Computed values

With DFT-r2SCAN, we obtain for a hydroxyl's H at an O vacancy holding two H (charge +2) in amorphous In-Ga-Zn oxide (In:Ga:Zn = 3:1:2) (remark: such values missed their lab check, which had only other elements; a learned potential made the glass; some sites include a lasting rearrangement of the glass) an absolute ²H quadrupole coupling constant C_Q, averaged over 7 sites of 0.234 MHz, a ²H C_Q magnitude (min. of 7 sites) of 0.140 MHz, a largest absolute ²H quadrupole coupling constant C_Q among 7 sites of 0.303 MHz and a 1σ scatter of absolute ²H C_Q values over 7 sites of 0.062 MHz.
Calculations on an H on metal at an O vacancy holding one H (charge +1) in amorphous Ga-Zn oxide (Ga:Zn = 5:1) with DFT-r2SCAN (remark: such values missed their lab check, which had only other elements; a learned potential made the glass; some sites include a lasting rearrangement of the glass) yield an absolute ²H quadrupole coupling constant C_Q, averaged over 24 sites of 0.081 MHz, a ²H C_Q magnitude (min. of 24 sites) of 0.060 MHz, a largest absolute ²H quadrupole coupling constant C_Q among 24 sites of 0.106 MHz, a 1σ scatter of absolute ²H C_Q values over 24 sites of 0.012 MHz, an average absolute quadrupolar coupling constant C_Q of H-2, 7 sites bonded to 1 Ga of 0.078 MHz and an average absolute quadrupolar coupling constant C_Q of H-2, 14 sites bonded to 2 Ga of 0.082 MHz.